When a neutral Al-on-Sc antisite defect ($\mathrm{Al_{Sc}}$) (next to 8 Sc and 4 Sn) in AlSc$_6$Sn (space group #123) (32-atom cell) is calculated with r²SCAN+SOC, the mean density of states in a window of roughly ±0.4 eV centred on E$_F$ is 1.304 states/eV per atom.
When a Ga substitutional on Si ($\mathrm{Ga_{Si}}$) (6-fold site) in Ni$_4$Sc$_2$Si$_4$Zr (space group #71) (1 in 16) is calculated with vdW-DF3-opt2 (remark: doubtful: it includes the strain energy of another functional's geometry), the substitution energy E$_{sub}$ is 0.93 eV.
When a sheet of AsClSe (space group #186) (2 layers) is calculated with HISS (remark: doubtful), the ionization potential (IP) is 7.70 eV.
When ordered Mg$_{0.5}$Zn$_{0.5}$Se (space group #31) is calculated with PBEsol, the atomic volume is 24.2 A^3/atom.
We ran r2SCAN on the (111) surface of MoZn3 (space group Pm-3m) (11.0 Å film) and found that its surface energy is 2.02 J m⁻².
When the CdO$_6$Sr$_2$Te(010) surface (space group #12) (8.6 Å film) is calculated with mBEEF (remark: doubtful: it includes the strain energy of another functional's geometry), the surface energy is 1.08 J m⁻².
When a neutral Ti vacancy (site 1 of 3) in Ti5MoCo4 (space group P4/mmm) (40-atom cell) is calculated with r2SCAN, the mean outward relaxation of the nearest neighbours around the defect is 0.003 Å and the maximum host-atom displacement is 0.262 Å.
When the Mo$_2$Ta$_3$W$_3$(010) surface (space group #71) (11.3 Å film) is calculated with r2SCAN, the mean density of states in a window of roughly ±0.2 eV centred on E$_F$ is 0.603 states/eV per atom.
We ran vdW-DF-C09 on In$_5$Pt (space group #12) and found that its mean density of states in a window of roughly ±0.4 eV centred on E$_F$ is 0.256 states/eV per atom.
We ran PET-OMat-S (machine-learned potential) on AlLa$_2$Pd$_6$ (space group #164) and found that its E$_{form}$ is -0.86 eV per atom.
We ran HSE06 on a Fe substitutional on Ni ($\mathrm{Fe_{Ni}}$) (11-fold site) in Ge$_4$HfNi$_6$ (space group #187) (1 in 18) (remark: doubtful: a missing or small moment may come from starting with too little spin, or none) and found that its substitution energy E$_{sub}$ is 1.92 eV.
When Laves phase Cu$_3$Mg$_2$Si is calculated with PBEsol, the atomic volume is 13.8 A^3/atom.